We ran r2SCAN on the coincidence interface of B20 CoSi(001) with N-terminated TiN(111) (6:15 lattice match, 0° rotation, strains of 1.5% and -2.4% in TiN) (remark: not checked against measurements; an idealized interface; the interface was relaxed in a higher electronic state; its electronic or magnetic state is unsure) and found that its work of cleaving inside the CoSi, leaving its interfacial layer attached is 3.31 J/m2.
When the coincidence interface of B20 CoSi(001) with Ru(0001) (coincidence lattice with 5:15 surface cells, θ = 11.6°, ε(Ru) = 2.5%, -1.4%) is calculated with PBEsol (remark: not checked against measurements; an idealized interface; the interface was relaxed in a higher electronic state; its electronic or magnetic state is unsure), the work of cleaving inside the CoSi, leaving its interfacial layer attached is 3.92 J/m2.